- Sc3Pb2N2 (P-3m1): r²SCAN+rVV10 calculated band gap E_g 0.00 eV
- Hf3SnO8 (P2): r²SCAN calculated band gap E_g 4.41 eV